DFT results

According to HSE06 + spin-orbit coupling, BiIn₂S₄ (Imma, No. 74) has a undoped Seebeck coefficient (c, 300 K) of -2 μV/K, a undoped Seebeck coefficient (c, 600 K) of -2 μV/K and a undoped Seebeck coefficient (c, 900 K) of -3 μV/K.

At the r2SCAN meta-GGA level, hexagonal yttrium(III) phosphate (P6₂22, No. 180) (at a temperature of 300 K) shows a frequency below which heat is carried (50%) of 70 cm-1 and a frequency below which heat is carried (90%) of 211 cm-1.

At the r2SCAN meta-GGA level, ZnGeTeO6 (P312) (at 300 K) shows a frequency below which heat is carried (50%) of 84 cm-1 and a frequency below which heat is carried (90%) of 316 cm-1.

At the r2SCAN+U+rVV10 level, Rb3W2Cl9 (P63/mmc) shows a highest mode slope of 10.1 cm-1/GPa, a highest mode Gruneisen parameter of 0.54, a least Gruneisen parameter of modes from 50 cm-1 of 0.14 and a bulk modulus of 18 GPa.